Q: What does optB88-vdW//rev-vdW-DF2 give for BH2F* → BH2* + F* on Rh(111) (remark: the same calculation in rev-vdW-DF2 missed its lab check; the path may rise further; only an estimate, as no saddle converged)?
A: The activation energy (E_a) relative to the adsorbed reactant state is 0.00 eV and the E_TS relative to the gas-phase reactant is -0.15 eV.

Q: What does optB88-vdW//rev-vdW-DF2 give for Al(CH3)F* → Al(CH3)* + F* on Mo(321) (remark: the same calculation in rev-vdW-DF2 missed its lab check)?
A: The activation energy (E_a) relative to the adsorbed reactant state is 0.06 eV.